{"compound": "La2SiO5 (lanthanum oxyorthosilicate)", "space_group": "No. 15", "system": "biaxial ε_∥ = -1.5%, (001) plane", "method": "DFT-r2SCAN", "lattice parameter a [Å]": 11.26, "unit-cell parameter b [Å]": 11.68, "c lattice constant [Å]": 11.76, "crystallographic density D_x [g/cc]": 5.031, "average nearest-neighbor distance ⟨d_NN⟩ [Å]": 1.901, "minimum first-shell distance around Si [Å]": 1.621}